First-principles data

With ωB97X-D3(BJ), we obtain for an intermediate in the gas-phase ligand-exchange reaction MoBr4 + AlCl3 → MoBr3Cl + AlBrCl2 (S = 1, with both the original and the newly formed bonds) a d(Al–Br) for the bond formed by the reaction of 2.43 Å and an Al–Br Mayer BO (bond made in the reaction) of 0.60.

With ωB97X-D3(BJ), we obtain for the TS of the ligand exchange TiBr4(g) + Al(C2H5)3(g) → Ti(C2H5)Br3(g) + Al(C2H5)2Br(g) (elementary reaction 2 of 2 in the spin-singlet route) a d(Al–Br) for the bond formed by the reaction of 2.32 Å and an Al–Br Mayer BO (bond made in the reaction) of 0.89.

Calculations on the product complex of the gas-phase ligand exchange BBr3 + AlH3 → BHBr2 + AlH2Br (singlet) with ωB97X-D3(BJ) yield a d(Al–Br) for the bond formed by the reaction of 2.24 Å and an Al–Br Mayer BO (bond made in the reaction) of 1.21.

With ωB97X-D3(BJ), we obtain for the pre-reactive complex for gas-phase ligand exchange between SiBr4 and AlCl3 to form SiBr3Cl and AlBrCl2 (singlet state) a d(Al–Br) for the bond formed by the reaction of 2.61 Å and an Al–Br Mayer BO (bond made in the reaction) of 0.42.

Calculations on the pre-reactive complex for gas-phase ligand exchange between MoBr4 and Al(CH3)2Cl to form MoBr3Cl and Al(CH3)2Br (S = 1) with ωB97X-D3(BJ) yield a d(Al–Br) for the bond formed by the reaction of 2.46 Å and an Al–Br Mayer BO (bond made in the reaction) of 0.47.

Calculations on gaseous Al(N(CH3)2)2Br with PBE0-D3(BJ) yield an Al-Br bond length (central atom to ligand) of 2.26 Å, an Al-N bond length (central atom to ligand) of 1.766 Å, an intrinsic atomic orbital (IAO) charge on the central Al of 1.07 e and a QTAIM charge on the central Al atom of 2.39 e.